Computed values

Calculations on hole transport in Y<sub>2</sub>CF<sub>2</sub> (#164) with r2SCAN with spin–orbit coupling (remark: The undoped crystal's own electrons and holes change the coefficient by 10 μV/K or more up to 10¹⁸ per cm³ at 900 K, and the second set's often at heavier doping and lower temperature too. Those values hang on the gap, and on giving electrons and holes the same relaxation time. r2SCAN usually makes a gap too narrow. HSE06 gives these bands a gap of 1.94 eV) yield a peak relaxation-time-normalized power factor at 300 K of 23 ×10¹⁰ W/(m K² s), a peak relaxation-time-normalized power factor at 600 K of 53 ×10¹⁰ W/(m K² s) and a peak relaxation-time-normalized power factor at 900 K of 65 ×10¹⁰ W/(m K² s). Calculations on holes in BaIn2(P2O7)2 (C2/c) with r2SCAN with spin–orbit coupling (remark: The holes are so heavy that they may hop rather than move in bands, which the calculation assumes) yield a peak relaxation-time-normalized power factor at 300 K of 6.2 ×10¹⁰ W/(m K² s), a peak relaxation-time-normalized power factor at 600 K of 6.2 ×10¹⁰ W/(m K² s) and a peak relaxation-time-normalized power factor at 900 K of 5.8 ×10¹⁰ W/(m K² s). With r2SCAN with spin–orbit coupling, we obtain for holes in LiUO2(AsO4)·4H2O (P4/n) (remark: The holes are so heavy that they may hop rather than move in bands, which the calculation assumes) a peak relaxation-time-normalized power factor at 300 K of 2.6 ×10¹⁰ W/(m K² s), a peak relaxation-time-normalized power factor at 600 K of 2.1 ×10¹⁰ W/(m K² s) and a peak relaxation-time-normalized power factor at 900 K of 1.6 ×10¹⁰ W/(m K² s). Calculations on electrons in tetragonal zircon BiVO4 (I41/amd) with HSE06 with spin–orbit coupling yield a peak relaxation-time-normalized power factor at 300 K of 22 ×10¹⁰ W/(m K² s), a peak relaxation-time-normalized power factor at 600 K of 39 ×10¹⁰ W/(m K² s) and a peak relaxation-time-normalized power factor at 900 K of 47 ×10¹⁰ W/(m K² s).